{"compound": "CuI", "space_group": "P4/nmm", "system": "-2% uniaxial strain along [110]", "method": "PET-OMAD-S+D3(BJ) (machine-learned potential)", "lowest optical phonon frequency at Γ (imaginary shown as negative) [cm⁻¹]": 22.95}
{"compound": "SnSi7Ge8", "space_group": "P-4m2", "method": "PET-OMAD-S (machine-learned potential)", "isotropic shear modulus μ (Hill approximation) [GPa]": 40.82, "VRH Young's modulus [GPa]": 102.9, "elastic stiffness constant C11 [GPa]": 134.7, "elastic stiffness constant C12 [GPa]": 29.69, "elastic stiffness constant C13 [GPa]": 51.17, "elastic stiffness constant C33 [GPa]": 111.6}
{"compound": "GeSi7", "space_group": "Pm", "system": "+1.5% shear strain between [010] and [100]", "method": "DFT (PBEsol)", "lowest optical phonon frequency at Γ (imaginary shown as negative) [cm⁻¹]": 79.75}
{"compound": "orthorhombic MnCoAs2", "space_group": "Pmn21, No. 31", "method": "DFT (PBE)", "distance from cobalt to the furthest atom in its first coordination sphere [Å]": 2.922}